crystal  symmetry  system  functional  surface energy γ [J/m2]
BaPd2Sb2  I4/mmm  (103) surface, top layer Pd, then Sb  r2SCAN+rVV10  0.71